Crystal	Case	Theory	Remark	¹⁷O quadrupole coupling constant (C_Q) [MHz]
amorphous indium gallium zinc oxide with an atomic ratio of In:Ga:Zn = 1:2:1	O atom (bonded to 1 In, 2 Ga and 1 Zn; 2.54 Å from the defect) at interstitial H (charge +1; as a hydroxyl; nearest metals Zn at 2.3 Å, In at 2.4 Å, Ga at 2.6 Å, In at 2.6 Å and Ga at 2.8 Å)	LAK on r²SCAN geometries	such values missed their lab check; a learned potential made the glass	1.96